Computed values

## Cs3AuPbGe3 (Pmn21)
r2SCAN+rVV10 results
bulk modulus B_0: 19 GPa

## Cu2AlTe2I (I-4m2)
r2SCANh results
magnetic moment: 0.00 μB per atom

## CrPSe3 (P-1)
r2SCAN+rVV10 results
computed min. direct gap: 0.44 eV

## Rb2In3Br9 (P-3m1)
HSE06 results
computed min. direct gap: 2.02 eV

## CdNiVO4 (Imma)
r2SCAN results
ρ: 5.93 g/cm3
energy relative to competing phases: 59 meV/atom
atomisation energy per atom: 4.92 eV atom⁻¹

## LiOs2P2 (I4/mmm)
PBE results
volume per atom: 15.1 Å^3/atom

## LiSrP (P63/mmc), gap: G0W0, wavelength: 589, thickness: 500
r2SCAN with independent particles and G0W0's gap, at long wavelengths results
zero-frequency IPA refractive index n(0): 2.53
Δn(ω→0) in the IPA: 0.193

## Ge9As2Te9 (Cm)
PBEsol results
volume per atom: 25.6 Å^3/atom

## RhPtBe2 (Fm-3m)
r2SCAN results
E_f: -0.80 eV atom⁻¹

## GdPt4Cd (F-43m)
r2SCAN results
remark: the magnetic order is undecided
magnetic moment: 0.00 μB per atom

## PbBrF (P4/nmm)
PBE results
ρ: 6.88 g/cm3
energy relative to competing phases: -6 meV/atom
atomisation energy per atom: 3.49 eV atom⁻¹

## CoRuF6 (R-3)
r2SCAN+U results
computed min. direct gap: 0.69 eV

## K2MgSi2O6 (I-42m)
r2SCAN results
magnetic moment: 0.00 μB per atom

## antiperovskite Fe3PtN
PBEsol results
volume per atom: 10.9 Å^3/atom

## Mn9O10 (Cm)
r2SCAN+U results
highest magnetic moment on any atom: 4.00 μ_B
μ_0M: 0.00 T
min(E_non-FM) − E_FM: -92.5 meV per magnetic atom

## TiV2O5 (Cc)
r2SCAN+U results
E_f: -2.82 eV atom⁻¹

## Li2PbO2 (Imm2)
HSE06+D3 results
computed min. direct gap: 3.09 eV
ρ: 7.42 g/cm3
energy relative to competing phases: 107 meV/atom

## CaCO3 (P3221)
HSE06 results
computed energy gap: 7.36 eV

## Hg9O8Cl2 (P-1)
r2SCAN+D4 results
volume per atom: 18.2 Å^3/atom

## Ni3Se2S (Cm)
r2SCAN results
volume per atom: 15.3 Å^3/atom

## zincblende CdTe (F-43m)
HSE06 results
computed energy gap: 1.49 eV
measured: band gap = 1.5 eV (bulk)

## ScNi4B2 (C2/c)
r2SCAN results
volume per atom: 10.8 Å^3/atom

## CsCl (P63/mmc)
PBE results
magnetic moment: 0.00 μB per atom

## Fe5Si3 (R-3m)
r2SCAN results
computed energy gap: 0.00 eV
measured: Fe5Si3 (P63/mcm): band gap = 0 eV (metallic, no gap)

## Li3Cr2O5 (C2/m)
r2SCAN+U results
volume per atom: 8.5 Å^3/atom

## PbO2 (P42/nmc)
optB86b-vdW results
computed energy gap: 0.00 eV
measured: PbO2 (β, P42/mnm): optical gap = 1.7 eV

## MgHfFe3Ge (P-3m1)
r2SCAN results
highest magnetic moment on any atom: 2.47 μ_B
μ_0M: 0.00 T
magnitude of the spin polarisation of the Fermi-level density of states: 0.0 %
min(E_non-FM) − E_FM: -16 meV per magnetic atom

## CoO(OH) (Pmn21)
r2SCAN+U results
shear modulus μ: 154.4 GPa
modulus of elasticity: 378 GPa

## Rb2Mo3AuAs3 (P21/m)
r2SCAN+rVV10 results
ρ: 6.49 g/cm3
energy relative to competing phases: 117 meV/atom
atomisation energy per atom: 3.93 eV atom⁻¹
DOS(E_F): 0.34 per eV per atom

## InThNSe2 (P21/m)
r2SCAN results
ρ: 7.47 g/cm3
atomisation energy per atom: 5.08 eV atom⁻¹

## TiNi2Zn (Fm-3m)
r2SCAN results
ρ: 7.80 g/cm3
energy relative to competing phases: -16 meV/atom
atomisation energy per atom: 4.28 eV atom⁻¹
DOS(E_F): 0.66 per eV per atom

## Ti4Au4N3 (R-3m)
r2SCAN results
volume per atom: 13.1 Å^3/atom